Relaxed structures from a DFT study of Fe on Zn's site in MgZnSe2 (P-4m2)

They can include metastable forms and reference structures, such as a clean host or a free molecule. Learned potentials proposed many of the starting structures, and made any amorphous part.

A periodic cell (FeMg12Se24Zn11, charge +3, net moment 1 μB), relaxed in DD-RSH-CAM:
48
Lattice="-4.0806 -8.1612 -5.8158 4.0806 -8.1612 5.8158 -8.1612 4.0806 5.8158" pbc="T T T"
Zn -6.127 -6.118 -2.892
Se -2.03 -12.248 -1.504
Se -6.145 -8.163 -1.513
Se -2.081 -8.198 -1.525
Se -6.095 -4.077 -1.515
Se -2.049 -4.034 -1.518
Mg -4.071 -12.225 -0.009
Mg -4.108 -8.16 0.003
Mg -0.014 -8.146 -0.009
Mg -8.136 -4.088 -0.025
Mg -4.08 -4.079 0.002
Se -0.041 -14.285 1.499
Se -4.083 -10.2 1.537
Se -0.008 -10.194 1.506
Se -8.15 -6.128 1.512
Se -4.074 -6.126 1.534
Se -0.01 -6.117 1.51
Se -8.114 -2.039 1.501
Se -4.061 -2.046 1.532
Se 0 -2.042 1.514
Zn -6.131 -10.201 2.897
Zn -2.034 -10.188 2.895
Zn -10.198 -6.155 2.857
Zn -6.123 -6.127 2.898
Zn -2.033 -6.111 2.898
Fe -10.179 -2.026 2.883
Zn -6.079 -2.044 2.924
Zn -2.018 -2.045 2.911
Se -6.095 -12.242 4.306
Se -6.096 -8.166 4.308
Se -2.003 -8.156 4.308
Se 2.057 -8.154 4.312
Se -6.142 -4.089 4.302
Se -2.041 -4.082 4.317
Se -6.129 0.001 4.297
Mg -8.135 -12.252 5.796
Mg 0.021 -8.16 5.814
Mg -8.128 -8.14 5.799
Mg -4.044 -8.146 5.787
Mg -4.089 -4.077 5.8
Mg -8.163 0.004 5.811
Mg -4.094 -0.012 5.815
Se -4.072 -6.117 7.328
Se 0 -6.113 7.334
Se -4.088 -2.052 7.342
Zn -6.123 -6.072 8.672
Zn -2.033 -6.117 8.725
Zn -6.136 -2.037 8.69

A periodic cell (FeMg12Se24Zn11, charge +3, net moment 3 μB), relaxed in DD-RSH-CAM:
48
Lattice="-4.0806 -8.1612 -5.8158 4.0806 -8.1612 5.8158 -8.1612 4.0806 5.8158" pbc="T T T"
Zn -6.135 -6.116 -2.882
Se -2.038 -4.093 -1.552
Se -2.031 -12.24 -1.499
Se -6.116 -8.174 -1.51
Se -2.042 -8.141 -1.546
Se -6.112 -4.059 -1.503
Mg -4.067 -12.239 -0.015
Mg -4.098 -8.154 -0.004
Mg -8.149 -4.109 -0.011
Mg -4.087 -4.093 -0.005
Se 0.025 -14.276 1.528
Se -4.071 -10.194 1.514
Se -0.01 -10.18 1.501
Se -8.156 -6.141 1.52
Se -4.073 -6.123 1.528
Se 0 -6.119 1.522
Se -0.013 -2.058 1.505
Se -8.183 -2.036 1.531
Se -4.082 -2.048 1.508
Zn -6.115 -10.195 2.878
Zn -2.037 -10.189 2.884
Zn -10.205 -6.164 2.864
Zn -6.12 -6.132 2.896
Zn -2.034 -6.118 2.893
Zn 2.033 -6.112 2.907
Fe -10.2 -2.038 2.903
Zn -6.09 -2.044 2.923
Zn -2.042 -2.044 2.886
Se -6.106 -12.239 4.314
Se -6.109 -8.168 4.315
Se -2.03 -8.159 4.323
Se 2.053 -8.16 4.317
Se -6.126 -4.083 4.304
Se -2.034 -4.083 4.314
Se -6.119 0.005 4.304
Mg -8.151 -8.129 5.794
Mg -4.074 -8.124 5.806
Mg 0.021 -8.15 5.806
Mg -8.149 -4.066 5.809
Mg -4.084 -4.079 5.794
Mg -8.146 -0.01 5.806
Mg -4.078 -0.009 5.798
Mg -8.149 4.061 5.796
Se -4.066 -6.1 7.34
Se 0.026 -6.114 7.338
Se -4.085 -2.049 7.351
Zn -6.125 -6.068 8.668
Zn -2.022 -6.11 8.7

A periodic cell (FeMg12Se24Zn11, charge -2, net moment 4 μB), relaxed in DD-RSH-CAM:
48
Lattice="-4.0806 -8.1612 -5.8158 4.0806 -8.1612 5.8158 -8.1612 4.0806 5.8158" pbc="T T T"
Zn -2.037 -10.214 -2.895
Zn -6.137 -6.119 -2.916
Fe -2.038 -6.123 -2.899
Se -2.043 -12.255 -1.484
Se -6.132 -8.168 -1.5
Se -6.125 -4.069 -1.501
Se -2.04 -4.051 -1.456
Se -2.044 -8.192 -1.449
Mg -4.108 -8.165 0.012
Mg -8.16 -4.101 -0.01
Mg -4.099 -4.081 0.008
Se -0.027 -14.28 1.462
Se -4.085 -10.208 1.488
Se -0.006 -10.198 1.503
Se -8.155 -6.126 1.5
Se -4.081 -6.122 1.499
Se 0.001 -6.119 1.505
Se -8.137 -2.037 1.45
Se -4.072 -2.034 1.479
Se -0.008 -2.039 1.506
Zn -6.117 -10.2 2.906
Zn -2.047 -10.199 2.902
Zn 2.043 -10.185 2.921
Zn -6.117 -6.119 2.909
Zn -2.043 -6.121 2.908
Zn -6.11 -2.041 2.892
Zn -2.046 -2.041 2.908
Se -6.118 -12.239 4.309
Se -6.117 -8.161 4.312
Se -2.04 -8.163 4.313
Se 2.04 -8.14 4.327
Se -6.113 -4.082 4.316
Se -2.046 -4.082 4.316
Se -6.116 0.001 4.316
Mg -0.005 -8.151 5.809
Mg -8.157 -8.144 5.806
Mg -4.074 -8.137 5.803
Mg -8.139 -4.081 5.828
Mg -4.08 -4.082 5.816
Mg -0.011 -4.085 5.811
Mg -8.141 0.007 5.83
Mg -4.084 0 5.819
Mg -8.158 4.066 5.807
Se -4.077 -6.114 7.314
Se -0.015 -6.119 7.306
Se -4.077 -2.042 7.309
Zn -2.043 -6.122 8.729
Zn -6.116 -2.036 8.717

A periodic cell (FeMg12Se24Zn11, charge +3, net moment 5 μB), relaxed in DD-RSH-CAM:
48
Lattice="-4.0806 -8.1612 -5.8158 4.0806 -8.1612 5.8158 -8.1612 4.0806 5.8158" pbc="T T T"
Zn -6.138 -6.115 -2.895
Fe -2.05 -6.119 -2.904
Se -2.043 -8.143 -1.552
Se -2.031 -12.24 -1.505
Se -6.115 -8.171 -1.509
Se -6.115 -4.065 -1.494
Se -2.042 -4.099 -1.544
Mg -4.059 -12.234 -0.021
Mg -0.005 -12.22 -0.005
Mg -4.083 -8.152 -0.016
Mg -0.008 -8.153 0.014
Mg -8.164 -4.096 -0.012
Mg -4.079 -4.095 -0.004
Mg -0.001 -4.096 0.013
Se 0.025 -14.281 1.53
Se -4.072 -10.188 1.519
Se -0.005 -10.195 1.505
Se -8.164 -6.134 1.525
Se -4.077 -6.127 1.538
Se 0 -6.125 1.517
Se -4.09 -2.053 1.523
Se -8.187 -2.034 1.541
Se -0.012 -2.049 1.498
Zn -6.117 -10.193 2.882
Zn -2.03 -10.19 2.878
Zn -10.225 -6.171 2.868
Zn -6.129 -6.125 2.901
Zn -2.024 -6.125 2.887
Zn 2.018 -6.122 2.926
Zn -6.1 -2.04 2.934
Zn -2.038 -2.05 2.875
Se -6.117 -12.235 4.313
Se -6.124 -8.164 4.317
Se -2.038 -8.163 4.337
Se 2.049 -8.163 4.319
Se -6.14 -4.082 4.315
Se -2.038 -4.083 4.32
Se -6.133 0.008 4.314
Mg 0.025 -8.16 5.808
Mg -4.094 -8.131 5.809
Mg -4.091 -4.078 5.795
Mg -4.08 -0.003 5.792
Mg -8.16 4.061 5.809
Se 0.017 -6.113 7.34
Se -4.076 -6.102 7.352
Se -4.092 -2.042 7.36
Zn -6.137 -6.07 8.69
Zn -2.027 -6.111 8.706
